{"formula": "RbLiHfO3 (rubidium lithium hafnium oxide)", "sg": "Cmcm, #63", "xc": "r²SCAN", "mean electron mass [m_e]": 0.86}
{"formula": "Bi2ZnS4 (bismuth zinc sulfide)", "sg": "Fd-3m, #227", "xc": "r2SCAN+rVV10", "mean electron mass [m_e]": 0.17}
{"formula": "C14H14N2O", "sg": "P-1, #2", "xc": "r2SCAN+rVV10", "mean electron mass [m_e]": 7.20}
{"formula": "TlGd(PO4)2", "sg": "I-4m2, #119", "xc": "r²SCAN", "mean electron mass [m_e]": 0.56}
{"formula": "Ca3Pb(CO3)4", "sg": "R32, #155", "xc": "r²SCAN", "mean electron mass [m_e]": 6.50}
{"formula": "LaAu2O4", "sg": "C2/c", "xc": "r²SCAN", "mean electron mass [m_e]": 6.40}
{"formula": "Cs3Ce2AcSe6 (cesium cerium actinium selenide)", "sg": "C2/m, #12", "xc": "r2SCAN+rVV10", "mean electron mass [m_e]": 10.00}
{"formula": "Fr2U3S8", "sg": "C2/m", "xc": "r2SCAN+rVV10", "mean electron mass [m_e]": 2.30}